monolayer SnGeTe₂ in the SnS structure, Ge and Te on top, Sn and Te at the bottom, homogeneous switching at fixed cell; LDA (remark: not checked against measurements); switching barrier: 11.72 meV per 4-atom cell
monolayer of SnS-type Si₂STe whose upper sublayer holds Si and S and whose lower sublayer holds Si and Te, homogeneous switching at fixed cell; LDA (remark: not checked against measurements; the gap closes away from the polar form, so it's sensitive to the k-mesh); switching barrier: 132.91 meV per 4-atom cell